First-principles data

## monoclinic BiNb$_{2}$S$_{6}$ (C2/m)
r²SCAN results
mean distance between the S site and its first-shell neighbors: 2.424 Å